Calculated properties

Ir(111) with one fcc-bound O atom per four top-layer Ir atoms (2×2 periodicity), surface O atom (bonded to Ir, and to W of the adsorbate; 0.8 Å above the adsorbate-free surface's top heavy atom) beside reacted WOCl4 (split into Cl3OW (on Ir and O) and Cl (on Ir)), adsorbed at an areal density of 0.98/nm²
functional: r2SCAN+rVV10
remark: other products may be lower
bond length O-Ir: 2.04 Å
bond length O-W (to the adsorbate): 1.78 Å